{"formula": "zinc-blende gallium arsenide", "xc": "r²SCAN", "lattice constant a [Å]": 5.666, "experiment": "a = 5.654 Å (zincblende)"}